First-principles data

* a free-standing (101) film of 6 cation layers cut from rutile (P42/mnm) TiO2, 2×1 cell, with 5 H2O taken up on each face per 50 Å² cell: r2SCAN+rVV10 (remark: not checked against measurements) surface stress along the cell's 9.17 Å edge (positive if tensile) -0.45 N/m, surface stress perpendicular to the cell's 9.17 Å edge (positive if tensile) -1.29 N/m, magnitude of the shear surface stress along the cell's 9.17 Å edge 0.02 N/m